Computed values

The complex formed by substitutional N on the O site and substitutional Al on the Hf site in o-hafnium dioxide in Pca21 (charge +3, spin 1/2, on the O site with 3 Hf at a mean 2.10 Å, about C1 symmetry, nucleus: Hf with 7 O at 2.08 to 2.28 Å, 3.01 Å from the atom with the most spin) was studied in r2SCAN on HSE06 geometries (remark: the electron may be partly the host's own), where its site spin magnetisation (Voronoi-cell integration) equals 0.002 electrons.
An O atom (neighbours Ga at 1.86 Å (which has 5 O), In at 2.09 Å (5 O), In at 2.10 Å (5 O)) in amorphous InGaO_x (In/Ga = 1/2) (defect-free, melt-quenched sample 3, broadened by 1 eV, energy scale aligned to the experimental peak of ZnO) was studied in r2SCAN with a full core hole (remark: such values missed their lab check; a learned potential made the glass), where its O K-edge absorption threshold (taken at a cross-section of 0.25 Mb) equals 531.76 eV, its O K-edge XAS centroid (528–548 eV) equals 538.66 eV, its O K-edge XAS peak position (1st of 4 peaks) equals 533.3 eV, its energy position of oxygen K-edge XANES peak 2 of 4 equals 535.3 eV, its E_peak (O K-edge absorption, peak 3 of 4) equals 538.2 eV and its photon energy of the 4th of 4 absorption maxima at the oxygen K edge equals 546.4 eV.
The complex formed by interstitial Li and substitutional N on the O site in alpha-quartz silicon(IV) oxide in P3221 (spin-polarized, total moment 1 μB at charge state -1 and 0 μB at charge state -2, not the lowest-energy structure but a metastable one at charge state -1) was studied in hybrid DFT (HSE06) (remark: one charge is never the lowest (negative U); the pair isn't bound at some charges; one vibration describes it poorly; such barriers missed their lab check, and real ones can be far lower), where its classical electron capture barrier at charge -1 from the configuration coordinate diagram equals 1.63 eV.
Within LAK on r2SCAN geometries, a Ga atom (bonded to 4 O; 3.92 Å from the defect) at an O vacancy holding one H (charge +1; as H on metal; the missing O was bonded to 3 In and 1 Zn; nearest metals In at 2.2 Å, In at 2.3 Å, Zn at 2.5 Å, In at 2.6 Å and Ga at 3.3 Å) in amorphous indium gallium zinc oxide with an atomic ratio of In:Ga:Zn = 4:1:1 (remark: such values missed their lab check; a learned potential made the glass) is found to have a ⁷¹Ga NMR quadrupolar coupling parameter C_Q of 21.5 MHz.
S on O's site in HfZrO4 in Pc (polar orthorhombic phase, Hf and Zr in alternate (001) planes, charge -1, spin 1/2, on the O site with 1 Hf and 2 Zr at a mean 2.11 Å, about C1 symmetry, nucleus: Hf with 7 O at 2.03 to 2.27 Å, 3.42 Å from the atom with the most spin) was studied in DD-PBE0 on HSE06 geometries, where its site spin magnetisation (Voronoi-cell integration) equals 0.010 electrons.
the aqueous oxidation of the Cd-Se bond of Cd(OH)(H2O)2-SeH (a cluster model of CdSe) by Br2 (3 further explicit waters, etchant at 1 mol/L, multistep oxidation) was studied in ωB97M-V/SMD//B3LYP-D4 (remark: this method missed its lab check; rough, as its top isn't a saddle; the metal has fewer neighbors than in many solids, so may react far more easily than its film; the metal may hold too few waters; ωB97M-V's barriers on metals are below measured ones), where its electronic part (gas phase) of the Gibbs activation barrier at 25 °C equals -159.7 kJ mol⁻¹, its solvation part of ΔG_act (continuum model, T = 25 °C) equals 91.9 kJ mol⁻¹, its ZPE part of the Gibbs barrier (25 °C) equals 14.5 kJ mol⁻¹, its thermal enthalpy term in the activation free energy at 25 °C equals -7.4 kJ mol⁻¹ and its entropy term (-TΔS) of the free energy barrier at 25 °C equals 72.0 kJ mol⁻¹.
Within rev-vdW-DF2, an ordered monolayer of the amine C8H19N (R-NH2 → RNH2*, R = octyl) on bare RuO2(110) (2.55 molecules per nm², 1 per cell) (remark: this kind of calculation missed its lab check; r2SCAN+rVV10's magnetism here may be an artefact; such changes were mostly too negative; without spin, though the layer may be magnetic) is found to have a ΔWF upon coating of -1.79 eV.
One impact of a neutral 5 eV H atom on monolayer of WSe2 (incident along the normal, on a line that passes 0.51 Å from Se at the top and 1.48 Å from W 1.7 Å below the top, slab at 0 K, depths below the host's highest atom, negative above it) was studied in r2SCAN molecular dynamics (remark: one trajectory, not a mean), where its potential energy gain after 71.1 fs equals 0.04 eV.
Within DD-PBE0 on HSE06 geometries, Au on Si's site next to Ga on Si's site in diamond cubic Si in Fd-3m (charge 0, spin 1, about C3v symmetry) (remark: the ground state is unsure) is found to have a combined contribution of all gold atoms to the net spin magnetisation of 0.31 electrons, a combined contribution of all gallium atoms to the net spin magnetisation of 0.03 electrons and a combined contribution of all silicon atoms to the net spin magnetisation of 1.66 electrons.
HCl-mediated Sn–O bond scission in the SnO2 model cluster SnF3-OSn(OH)3 in water (with 3 extra waters treated explicitly, 1 mol L⁻¹ preassembled etchant, metal first coordinates the incoming group) was studied in LC-ωPBE-D3(BJ)/SMD//B3LYP-D4 (remark: this method missed its lab check; the change with temperature is unreliable; the metal has fewer neighbors than in many solids, so may react far more easily than its film; the metal may hold too few waters; ωB97M-V's barriers on metals are below measured ones; forms with a further bridge, which can be much lower, were left out), where its log10 of the Eyring rate constant per bond (s⁻¹) at 80 °C and 1 M preassociated etchant equals 2.6.
Within DFT (r2SCAN), Ru substituted at Al sites of the Al3Sc(111)/wurtzite AlN(000-1) coincidence interface, N-terminated on the AlN side (one impurity atom per 1.16 nm², near-coincidence match of 4:13 surface cells, in-plane rotation 13.9°, misfit accommodated by straining AlN 3.2% and 3.2%) (remark: this method missed its lab check; an idealized interface, with no sites tried inside the AlN; the conductor would break within itself first; the fracture surfaces are metastable) is found to have an effect of solute on work of separation, per solute atom, Rice-Wang (positive = cohesion-enhancing, negative = embrittling), Al3Sc-side fracture surface carrying the solute of 0.52 eV and a segregation-induced change in W_sep per unit area (solute staying on the Al3Sc fracture surface) of 0.07 J/m^2.
Within rev-vdW-DF2, CH3C(CH)OH* → CH3C(CH)O* + H* on the Al-terminated NiAl(100) surface (remark: not checked against measurements) is found to have a reaction energy with each species adsorbed separately of -1.62 eV.
Within ωB97M-V//ωB97X-D3(BJ), the gas-phase reaction Si(CH3)3(NHSi(CH3)3) + Si(NH2)(OSiH3)3 → Si(CH3)3(NH2) + Si(CH3)3(NHSi(OSiH3)3) (second reactant: a molecular model of an amino group on oxide; surface modeled: silicon oxynitride) (remark: not checked against measurements) is found to have a 298 K reaction enthalpy of -6.0 kJ mol⁻¹, a Gibbs free energy change for the reaction at 100 °C and 1 bar of -2.6 kJ mol⁻¹, a Gibbs free energy change for the reaction at 200 °C and 1 bar of -1.5 kJ mol⁻¹, a Gibbs free energy change for the reaction at 300 °C and 1 bar of -0.4 kJ mol⁻¹ and a Gibbs free energy change for the reaction at 400 °C and 1 bar of 0.7 kJ mol⁻¹.
An O atom (bonded to 2 In, 1 Ga and 1 Zn; 2.59 Å from the defect) at an O vacancy (charge +2; the missing O was bonded to 2 Ga and 1 Zn; nearest metals Zn at 2.1 Å, Ga at 2.4 Å, Zn at 2.9 Å, Ga at 2.9 Å and In at 3.1 Å) in amorphous InGaZnO4 was studied in DFT (r2SCAN) (remark: not checked against measurements; a learned potential made the glass; without the cell's charged background, about 0.2 eV higher per unit of positive charge; with the core hole its sign may differ), where its O 1s binding energy shift in the initial-state approximation, relative to the O mean in the pristine film equals 0.57 eV and its initial-state oxygen 1s core-electron binding energy minus that of the same atom without the defect equals 0.19 eV.
an N vacancy near the interface of amorphous Al2O3 on amorphous Si3N4 (1.2 Å into the amorphous Si3N4 from interface 2, at a site bonded to 3 Si) was studied in DFT (r2SCAN) (remark: one site in one model; the defect moves or rebonds away from this site; the same calculation in HSE06 missed its lab check), where its defect level (+1/-1) above E_V of a-Si3N4 equals 1.68 eV.
Within LAK on r2SCAN geometries, an O atom (bonded to 1 In and 2 Ga; 2.38 Å from the defect) at an O vacancy with one H 2.9 Å away (charge -1; as H on metal; the missing O was bonded to 4 Ga; the metals nearest to the vacant site are Ga at 1.4 Å, Ga at 1.5 Å, Ga at 2.4 Å, Ga at 3.5 Å and Ga at 3.8 Å) in amorphous InGaO_x (In/Ga = 1/5) (remark: such values missed their lab check; a learned potential made the glass; metals trap two of the electrons, and in HSE06 such forms are almost never as stable as charge +1) is found to have a ¹⁷O QCC (C_Q) of 4.46 MHz.
The reaction SiH2Cl* + H* → SiH2* + HCl(g) (elimination from an adsorbed fragment; the group's Cl leaves with the other site's H) at the two atoms of one dimer (Ge-SiH2Cl and Ge-H) on otherwise H-terminated Ge(001)-(2×1) (periodic surface cell, 2.56 nm²) was studied in HSE06-D3(BJ)//r2SCAN+rVV10 (remark: not checked against measurements; a lower path may exist; the path's product lies well above the lowest), where its reverse barrier from the adsorbed products equals 0.30 eV.
Within ωB97M-V/SMD//B3LYP-D4 with 12 explicit outer waters plus a DLPNO-CCSD(T) correction found without them, the aqueous reaction [TaO(OH)4(H2O)]⁻ + C4H6O5 → [Ta(C4H3O5)(OH)3]⁻ + 3 H2O (ligand, in any protonation state: L-malate) (remark: not checked against measurements, and ωB97M-V/SMD's mean absolute error on binding constants is 2.5 log units) is found to have a log10 equilibrium constant (25 °C) of 9.7.
Within DFT (r2SCAN), an In atom (bonded to 7 O at 2.13 to 2.65 Å) in amorphous InGaO_x (In/Ga = 2/1) (sample 4, generated by quenching, no defect introduced) (remark: such values missed their lab check, which had only other elements; a learned potential made the glass) is found to have a QCC C_Q for In-115 of -141 MHz and an EFG tensor asymmetry of 0.50.
Within DFT (PBEsol), a single Ru adatom on Mn-substituted Ta(110) (Mn in 1/4 of the top layer) (remark: not checked against measurements; the clean slab's structure differs between functionals; the added element's arrangement is assumed) is found to have an activation energy for adatom hopping along the easiest direction of 1.199 eV and an exchange-mechanism migration barrier of the adatom at the surface of 0.310 eV.
The complex formed by a missing Al atom and interstitial N in Al6Re in Cmcm (vacancy on the 8f Al site, in a hole beside the vacant site) was studied in r2SCAN + defect scattering theory (remark: not checked against measurements; only the initial slope, as a whole at.% may add far less; only metastable, as the same atoms are lower as a pair), where its average residual resistivity per at.% over crystal directions, dilute limit equals 90.7 μΩ cm per at.%, its Δρ_0,a/c in the dilute limit equals 140 μΩ cm per at.%, its specific residual resistivity along the b axis (dilute limit) equals 65.9 μΩ cm per at.% and its specific residual resistivity along the c axis (dilute limit) equals 66.6 μΩ cm per at.%.
Within HSE06 on r2SCAN+rVV10 geometries, polar orthorhombic (Pca21) HfO2 with S on 6.25% of the anion sites (stress-free, Hf32O60S4 cell, lowest unconstrained path found for polarization reversal in 32 formula units) (remark: not checked against measurements) is found to have a ΔE_sw (switching barrier) of 30.8 meV per formula unit.
Within PBEsol ΔSCF on r2SCAN+rVV10 geometries, a surface Zn atom (bonded to 3 O, and to C of the adsorbate; 1.0 Å below the adsorbate-free surface's top heavy atom) beside reacted AlMe3 (split into C2H6Al (on O) and CH3 (on Zn)) on hydroxylated wurtzite ZnO(0001), with 5.6 bridging OH per nm² (coverage 0.92 per nm²) (remark: its lab check passed, but had no case like this; the slab has an unscreened polarization field; the slab's own field lowers the top's lines by roughly 0.2 eV against the substrate's; other products may be lower) is found to have a Zn 2p3/2 relative binding energy (substrate line set to zero) of -0.29 eV.
the reaction Cu(dmap)2* → Cu(dmap)* + dmap* on Al-terminated θ-CuAl2(001) precovered with 5.5 C2H5 per nm² (1.83 nm² cell, dmap: 1-dimethylamino-2-propoxide) was studied in harmonic transition-state theory on optB88-vdW//rev-vdW-DF2 (remark: the same calculation in rev-vdW-DF2 missed its lab check on clean surfaces' barriers; the surface itself rearranges; the layer rearranges into a higher form than its reference, and a lower one may exist; an adsorbed state may be short-lived; it may split as it lands; may be too fast, as any rise to the separated fragments isn't counted), where its 200 °C forward rate constant, log10(k/s⁻¹) equals 7.0, its 300 °C forward rate constant, log10(k/s⁻¹) equals 8.0 and its 400 °C forward rate constant, log10(k/s⁻¹) equals 8.6.